crystal, case, method, remark, result
clean Ru(0001), "reaction [C5H6O2]H* + Ti(NMe2)4 → [C5H6O2]Ti(NMe2)3* + HNMe2 (Ti(NMe2)4 = tetrakis(dimethylamido)titanium) at a full inhibitor layer of acetylacetone (enol) (bound by Hacac → C5H7O2* + ½ H2; 2.5 per nm²), surface cell area 1.57 nm²", r2SCAN+rVV10, -, reacting H-N distance at the transition state 1.34 Å; reacting Ti-O distance at the transition state 3.75 Å; reacting O-H distance at the transition state 1.20 Å; reacting Ti-N distance at the transition state 2.03 Å
a-HfO2 with a surface OH coverage of 6.7 per nm², "reaction O-H* + HfCp(NMe2)3 → O-Hf(C5H5)(NMe2)2* + HNMe2 (HfCp(NMe2)3 = (cyclopentadienyl)tris(dimethylamido)hafnium) at a full inhibitor layer of aniline (bound by aniline + OH* → C6H6N* + H2O; 4.2 per nm²), surface cell area 1.19 nm²", r2SCAN+rVV10, "a surface atom is drawn up, over an unknown barrier; an unconfirmed saddle; one patch of a glass that a learned potential made", reacting H-N distance at the transition state 1.03 Å; reacting Hf-O distance at the transition state 2.94 Å; reacting O-H distance at the transition state 1.97 Å; reacting Hf-N distance at the transition state 2.31 Å
a-SiO2 with a surface OH coverage of 4.1 per nm², "reaction O-H* + Hf(NMe2)4 → O-Hf(NMe2)3* + HNMe2 (Hf(NMe2)4 = tetrakis(dimethylamido)hafnium) at a full inhibitor layer of trimethoxy(propyl)silane (bound by Si(nPr)(OMe)3 + H* → SiC5H13O2* + CH4O; 2.8 per nm²), less one molecule per cell,, surface cell area 1.45 nm²", r2SCAN+rVV10, one patch of a glass that a learned potential made; the slab has a lower form, reacting H-N distance at the transition state 1.22 Å; reacting Hf-O distance at the transition state 3.58 Å; reacting O-H distance at the transition state 1.27 Å; reacting Hf-N distance at the transition state 2.18 Å
"disordered RuO2 layer on Ru(0001), with 3.8 OH per nm² (a model of ruthenium's native oxide)", "reaction O-H* + Hf(NMe2)4 → O-Hf(NMe2)3* + HNMe2 (Hf(NMe2)4 = tetrakis(dimethylamido)hafnium) at a full inhibitor layer of (dimethylamino)trimethylsilane (bound by SiMe3(NMe2) + H* → SiC3H9* + C2H7N; 2.5 per nm²), less one molecule per cell,, surface cell area 1.57 nm²", r2SCAN+rVV10, one patch of a glass that a learned potential made, reacting H-N distance at the transition state 1.34 Å; reacting Hf-O distance at the transition state 2.10 Å; reacting O-H distance at the transition state 1.19 Å; reacting Hf-N distance at the transition state 2.35 Å
bare TiN(100), "reaction RuCp2 → C10H9Ru* + H* (by C-H scission, with the H going to the surface's N; RuCp2 = bis(cyclopentadienyl)ruthenium) at a full inhibitor layer of acetylacetone (enol) (bound by Hacac → C5H7O2* + ½ H2; 3.4 per nm²), less one molecule per cell,, 1.78 nm² cell", r2SCAN+rVV10, -, reacting H-N distance at the transition state 1.27 Å; reacting C-H distance at the transition state 1.67 Å; reacting C-Ti distance at the transition state 2.29 Å